DFT results

Q: What does DFT (r2SCAN) give for La5O4(SeO3)2Br3 in No. 12?
A: The average volume per atom is 19.1 Å³ per atom.

Q: What does r2SCAN+rVV10 give for Tl3CeSe3 in No. 11?
A: The Se 4p electron count per atom (filled states) is 4.5 and the DOS-weighted average of E − E_VBM over occupied Se 4p states is -2.77 eV.

Q: What does DFT (r2SCAN) give for MgPd3O6 in No. 65?
A: The compression modulus is 195 GPa.

Q: What does DFT (r2SCAN) give for BaPaPN4 in No. 11?
A: The minimum P–N interatomic distance is 1.64 angstrom, the minimum Pa–N interatomic distance is 2.23 angstrom and the minimum Ba–N interatomic distance is 2.76 angstrom.